{"formula": "zinc-blende AlP", "case": "(110) slab, film 5.8 angstroms in thickness", "xc": "r²SCAN", "surface energy σ [J m⁻²]": 1.10}
{"formula": "Ti3Se4", "sg": "P6_3/m", "case": "(0001) slab, film 5.3 angstroms in thickness", "xc": "LDA", "remark": "doubtful: it includes the strain energy of another functional's geometry", "surface energy σ [J m⁻²]": 1.04}
{"formula": "TaNbSb2", "sg": "Imm2", "case": "(010) slab, film 9.3 angstroms in thickness", "xc": "LAK", "remark": "doubtful: it includes the strain energy of another functional's geometry", "surface energy σ [J m⁻²]": 1.54}
{"formula": "MgCdZn2O4", "sg": "Amm2", "case": "(010) slab, film 12.0 angstroms in thickness", "xc": "revPBE", "remark": "doubtful: it includes the strain energy of another functional's geometry", "surface energy σ [J m⁻²]": 2.03}
{"formula": "Cd2P3I", "sg": "C2/c", "case": "(001) slab, film 14.7 angstroms in thickness", "xc": "GGA-PBEsol", "surface energy σ [J m⁻²]": 0.74}
{"formula": "SiO2", "sg": "Cc", "case": "(010) slab, film 8.7 angstroms in thickness", "measured": "SiO2 (amorphous): mean surface energy 0.26 J/m² (296 K, total surface energy, anhydrous, heat of solution)", "xc": "MACE-MPA-0 (machine-learned potential)", "surface energy σ [J m⁻²]": 1.67}
{"formula": "TaW", "sg": "Imma", "case": "(010) slab, film 6.8 angstroms in thickness", "xc": "GGA-PBE", "surface energy σ [J m⁻²]": 2.95}
{"formula": "FeCoB2", "sg": "Pmc2_1", "case": "(010) slab, film 7.8 angstroms in thickness", "xc": "GGA-PBEsol", "surface energy σ [J m⁻²]": 3.52}
{"formula": "TaNbAl6", "sg": "C2/m", "case": "(010) surface, 3.8 Å film", "xc": "r²SCAN", "remark": "doubtful: it includes the strain energy of another functional's geometry", "surface energy σ [J m⁻²]": 2.17}
{"formula": "LaAlO3", "sg": "I4/mcm", "case": "(100) slab, film 10.8 angstroms in thickness", "xc": "SevenNet-l3i5 (machine-learned potential)", "surface energy σ [J m⁻²]": 1.20}
{"formula": "YPb2TaO6", "sg": "Amm2", "case": "(010) slab, film 12.4 angstroms in thickness", "xc": "SevenNet-l3i5+D3(BJ) (machine-learned potential)", "surface energy σ [J m⁻²]": 0.70}
{"formula": "Ta6CN5", "sg": "Amm2", "case": "(010) slab, film 4.6 angstroms in thickness", "xc": "RPBE", "remark": "doubtful: it includes the strain energy of another functional's geometry", "surface energy σ [J m⁻²]": 3.16}
{"formula": "CoNi2Si6", "sg": "P-3m1", "case": "(10-10) surface, 6.6 Å film", "xc": "LDA", "remark": "doubtful: it includes the strain energy of another functional's geometry", "surface energy σ [J m⁻²]": 2.00}
{"formula": "RhNiAl2", "sg": "P4/mmm", "case": "(110) slab, film 4.2 angstroms in thickness", "xc": "PET-OMat-S (machine-learned potential)", "surface energy σ [J m⁻²]": 1.66}
{"formula": "ZrTi3O8", "sg": "Cmmm", "case": "(010) surface, 10.0 Å film", "xc": "rigid-ion Morse (force field)", "surface energy σ [J m⁻²]": 1.85}
{"formula": "MoTe2", "sg": "Pa-3", "case": "(001) slab, film 10.1 angstroms in thickness", "xc": "PET-OMat-S (machine-learned potential)", "remark": "doubtful: the cells may differ in a second way, such as a distortion that only some of them made, so their differences needn't come from the stated change", "surface energy σ [J m⁻²]": 0.13}
{"formula": "ThCr2Si2-type BaNi2As2", "case": "(101) slab, film 7.7 angstroms in thickness", "xc": "GGA-PBE", "remark": "doubtful: it includes the strain energy of another functional's geometry", "surface energy σ [J m⁻²]": 0.56}
{"formula": "AgCrTe2", "sg": "P-3m1", "case": "(11-20) slab, film 8.3 angstroms in thickness", "xc": "PET-OMat-S (machine-learned potential)", "surface energy σ [J m⁻²]": 0.36}
{"formula": "InGa3AlAs5", "sg": "Imm2", "case": "(010) surface, 8.1 Å film", "xc": "GGA-PBEsol", "surface energy σ [J m⁻²]": 0.67}
{"formula": "t-Te", "case": "(10-11) slab, film 8.4 angstroms in thickness", "xc": "MACE-MPA-0 (machine-learned potential)", "remark": "doubtful", "surface energy σ [J m⁻²]": 0.36}
{"formula": "Pt2Al3", "sg": "P-3m1", "case": "(10-10) slab, film 11.0 angstroms in thickness", "xc": "MEAM (force field)", "surface energy σ [J m⁻²]": 1.55}
{"formula": "Ni2TlS2", "sg": "I4/mmm", "case": "(101) surface, 7.1 Å film", "xc": "r²SCAN", "remark": "doubtful: it includes the strain energy of another functional's geometry", "surface energy σ [J m⁻²]": 0.43}
{"formula": "WMo2Si6", "sg": "C222", "case": "(001) surface, 13.2 Å film", "xc": "GGA-PBEsol", "surface energy σ [J m⁻²]": 2.23}
{"formula": "AuCd-type MoIr", "case": "(001) slab, film 14.4 angstroms in thickness", "xc": "vdW-DF-cx", "remark": "doubtful: it includes the strain energy of another functional's geometry", "surface energy σ [J m⁻²]": 3.15}